rVV10 run on Sc3Co2Ni (P4/mmm, tetragonal) finished: density of states within about 0.4 eV of the Fermi energy = 0.561 states/eV per atom, spin polarization near EF = 14.87 %, largest local spin magnetic moment μ_spin = 0.679 μB
GGA-PBEsol run on SrCa3Zn6Ga2 (R3m, rhombohedral) finished: density of states within about 0.4 eV of the Fermi energy = 0.497 states/eV per atom, G_Hill = 34.17 GPa, Hill-averaged Young's modulus = 84.26 GPa, second-order elastic constant C11 = 99.56 GPa, second-order elastic constant C12 = 30.64 GPa, second-order elastic constant C13 = 29.14 GPa